PBEsol, with the gap widened to HSE06's run on AlSi2P [R3m], carriers: electrons finished: high-frequency dielectric constant with the band gap corrected to the HSE06 value = 9.7, ε_static (Eg widened to the HSE06 value) = 10.7
r2SCAN meta-GGA run on KSn2SbSe6 [P-31m] finished: theoretical energy gap = 0.67 eV
r2SCAN meta-GGA run on Ti2Mo2C3 [R-3m] finished: magnetic moment = 0.00 Bohr magnetons per atom
PET-MAD run on (0001) Ca2Th4P5 surface [P-3m1] finished: ΔE_ads of undissociated H2O (relaxed and computed with an ML potential) = -0.78 eV
G₀W₀@r²SCAN (with r²SCAN's spin-orbit coupling added) run on ZnSbAsO6 [P42nm] finished: theoretical smallest direct gap from G0W0 with spin-orbit coupling = 2.94 eV, theoretical energy of the minimum direct gap above Eg in G₀W₀ with SO coupling = 0.00 eV
r²SCAN's bands fitted to HSE06's (with spin-orbit coupling) run on CsPbP [P6_3mc], temperature: 600, bands: hse06, carriers: holes, doping: 19 finished: HSE06 band gap of the underlying bands, including spin–orbit coupling = 0.73 eV
r2SCAN meta-GGA run on YMg4Zr3 [Im-3m] finished: V/N = 23.0 Å³ per atom
BSE on r²SCAN run on NOF3 [R3m] finished: F K-edge XLD = 3.19 Mb, energy of the first F K-edge peak below the conduction band minimum (BSE) = 7.5 eV
r2SCAN meta-GGA run on HgIn3C2 [Pmma] finished: formation enthalpy = 0.04 eV atom⁻¹
r2SCAN meta-GGA run on Hf2ZnGe2As2 [P-4m2] finished: formation enthalpy = -0.62 eV atom⁻¹
r²SCAN+rVV10 run on KGaAl2SnP4 [P6_3mc], temperature: 300 finished: phonon thermal conductivity κph in the direction where it is highest, from the Boltzmann equation with r2SCAN at 300 K = 16.63 W/m-K, lattice contribution to the thermal conductivity at 300 K (directional average, single isotope per element, r2SCAN + BTE) = 12.42 W/m-K, 4ph scattering rate Γ_4ph normalised by the total rate for heat-carrying modes at 300 K (BTE with r2SCAN force constants) = 12.1 %, Λ50 at 300 K (phonon BTE, r2SCAN) = 38.9 nm, κL along a at 300 K (BTE, r2SCAN) = 16.63 W/m-K, component of the lattice thermal conductivity tensor along b at 300 K (DFT-r2SCAN, BTE) = 16.63 W/m-K
HSE06 hybrid DFT run on NdBiTeO6 [P2_12_12_1], temperature: 300 finished: phonon thermal conductivity along c at 300 K from Boltzmann transport calculations with the HSE06 hybrid functional = 1.74 W/m-K